First-principles data

Task: estimate the r²SCAN result for the (311) surface of Co2TiIn [Fm-3m].
Answer: surface energy 2.22 J/m²

Task: estimate the r²SCAN result for the (401) surface of Be3B2C [Pnma].
Answer: surface energy 1.14 J/m²